| Formula | Symmetry | System | Theory | Calculated band gap [eV] |
|---|---|---|---|---|
| As5Ce | P21/m, No. 11 | 3 GPa | HISS | 0.00 |